First-principles data

| Compound | Symmetry | Functional | Remark | Result |
|---|---|---|---|---|
| Ca6Te5Se | C2/m | r2SCAN + SOC | - | intrinsic carrier concentration at 900 K 2e+15 cm⁻³ |
| bismuth scandium selenide BiScSe3 | R3m, No. 160 | r2SCAN + SOC | The undoped crystal's own electrons and holes change the coefficient by 10 μV/K or more up to 10¹⁸ per cm³ at 600 K and up to 10¹⁹ at 900 K, and the second set's often at heavier doping and lower temperature too. Those values hang on the gap, and on giving electrons and holes the same relaxation time. r2SCAN usually makes a gap too narrow. HSE06 gives these bands a gap of 0.65 eV | intrinsic carrier concentration at 300 K 3.7e+14 cm⁻³; intrinsic carrier concentration at 600 K 1.8e+17 cm⁻³; intrinsic carrier concentration at 900 K 2.1e+18 cm⁻³ |
| TaCoGe | Pnma | HSE06 + SOC | - | intrinsic carrier concentration at 300 K 6.6e+20 cm⁻³; intrinsic carrier concentration at 600 K 7.8e+20 cm⁻³; intrinsic carrier concentration at 900 K 9.6e+20 cm⁻³ |
| magnesium hafnium nitride MgHfN2 | I41/amd, No. 141 | HSE06 + SOC | - | intrinsic carrier concentration at 900 K 9.2e+14 cm⁻³ |
| rock-salt lutetium monobismuthide | Fm-3m, No. 225 | HSE06 + SOC | - | intrinsic carrier concentration at 300 K 6.8e+20 cm⁻³; intrinsic carrier concentration at 600 K 6.9e+20 cm⁻³; intrinsic carrier concentration at 900 K 7.1e+20 cm⁻³ |
| SrWON2 | P1, No. 1 | r2SCAN + SOC | The undoped crystal's own electrons and holes change the coefficient by 10 μV/K or more up to 10¹⁹ per cm³ at 900 K, and the second set's often at heavier doping and lower temperature too. Those values hang on the gap, and on giving electrons and holes the same relaxation time. r2SCAN usually makes a gap too narrow. HSE06 gives these bands a gap of 1.41 eV | intrinsic carrier concentration at 600 K 5.1e+16 cm⁻³; intrinsic carrier concentration at 900 K 1.5e+18 cm⁻³ |
| rubidium gold antimonide Rb3Au3Sb2 | R-3m, No. 166 | r2SCAN + SOC | The undoped crystal's own electrons and holes change the coefficient by 10 μV/K or more up to 10¹⁸ per cm³ at 900 K, and the second set's often at heavier doping and lower temperature too. Those values hang on the gap, and on giving electrons and holes the same relaxation time. r2SCAN usually makes a gap too narrow. HSE06 gives these bands a gap of 1.46 eV | intrinsic carrier concentration at 900 K 7.1e+16 cm⁻³ |
| calcium gallium antimonide Ca5Ga2Sb6 | Pbam, No. 55 | r2SCAN + SOC | The undoped crystal's own electrons and holes change the coefficient by 10 μV/K or more up to 10¹⁹ per cm³ at 300 K, up to 10²⁰ at 600 K and up to 10²⁰ at 900 K, and the second set's often at heavier doping and lower temperature too. Those values, of which some even have their sign reversed, hang on the gap, and on giving electrons and holes the same relaxation time. r2SCAN usually makes a gap too narrow. HSE06 gives these bands a gap of 0.30 eV | intrinsic carrier concentration at 300 K 3.2e+18 cm⁻³; intrinsic carrier concentration at 600 K 2.4e+19 cm⁻³; intrinsic carrier concentration at 900 K 5.7e+19 cm⁻³ |
| SrB2C2 | I4/mcm | r2SCAN + SOC | The undoped crystal's own electrons and holes change the coefficient by 10 μV/K or more up to 10¹⁸ per cm³ at 600 K and up to 10¹⁹ at 900 K, and the second set's often at heavier doping and lower temperature too. Those values hang on the gap, and on giving electrons and holes the same relaxation time. r2SCAN usually makes a gap too narrow. HSE06 gives these bands a gap of 0.85 eV | intrinsic carrier concentration at 300 K 9.8e+14 cm⁻³; intrinsic carrier concentration at 600 K 6.1e+17 cm⁻³; intrinsic carrier concentration at 900 K 7.3e+18 cm⁻³ |
| AgScP2Se6 | P-31c | r2SCAN + SOC | - | intrinsic carrier concentration at 900 K 2.5e+16 cm⁻³ |
| Ge2TeS | P21/m | HSE06 + SOC | - | intrinsic carrier concentration at 600 K 1.2e+16 cm⁻³; intrinsic carrier concentration at 900 K 4.8e+17 cm⁻³ |
| MgCdSi2As4 | I-4, No. 82 | HSE06 + SOC | - | intrinsic carrier concentration at 900 K 4.9e+14 cm⁻³ |